With HSE06, we obtain for a H interstitial defect adjacent to a Ga atom occupying a Mg lattice site (H_i–Ga_Mg) in magnesia (charge +1, spin 1/2, about C4v symmetry, nucleus: Mg with 6 O at 2.08 to 2.12 Å, 4.46 Å from the atom with the most spin, mean of 4 alike) (remark: this charge is never the stable one) a ²⁵Mg nuclear quadrupole coupling constant of -1.07 MHz, an EFG asymmetry parameter η of 0.70, a ∫(ρ↑ − ρ↓) dV over the atom's Voronoi cell of 0.006 electrons, a s contribution to the site's PAW-sphere spin magnetisation of 0.001 electrons, a p-orbital spin population in the atom's PAW sphere of 0.001 electrons and a Nd↑ − Nd↓ in the atom's PAW sphere of 0.001 electrons.